Computed values

Calculations on MnFeGe2 [P4/mmm] (P4/mmm order with 33% unlike pairs) with r²SCAN (remark: doubtful: it includes the strain energy of another functional's geometry) yield an energy difference ΔE with respect to the P4/mmm arrangement having 67% dissimilar-atom pairs of -7.851 meV/atom. With PET-OMat-S (machine-learned potential), we obtain for Sc2IrCo [P4/mmm] (P4/mmm order with 33% unlike pairs) an energy difference ΔE with respect to the P4/mmm arrangement having 67% dissimilar-atom pairs of 9.234 meV/atom. Calculations on SnAlCo2 [Cmcm, No. 63] with r²SCAN (remark: doubtful: it includes the strain energy of another functional's geometry) yield an energy difference ΔE with respect to the P4/mmm arrangement having 67% dissimilar-atom pairs of -16.34 meV/atom.